Simulation summary

## 4H-SiC (P63mc), Pt on Si's site, 4H polytype, hexagonal (h) Si site, charge -1, 3 unpaired electrons, no free-carrier scattering, 1e20 defects/cm³, averaged over directions
PBEsol (partly with r²SCAN force constants) + T-matrix and Boltzmann transport results
remark: the same calculation in r2SCAN missed its lab check on dopants that give free carriers; the defect's scattering is probably a little low; leaves out scattering by the defect's spin or reorientation; from a small supercell, whose images affect the defect strongly
lattice thermal conductivity reduction at 300 K: 70 %
increase in thermal resistivity at 300 K: 5.5 m K/kW